Computed values

We ran LDA on cubic Al1 Cu1 Ni1 Ti1 [F-43m] (biaxially strained by +0.5% in the (001) plane) and found that its calculated energy band gap is 0.0 eV.
We ran PET-OMAD-S (machine-learned potential) on rhombohedral As1 Au1 Ba2 [R-3m] (remark: without LO-TO splitting) and found that its ω_max(Γ) is 128 1/cm.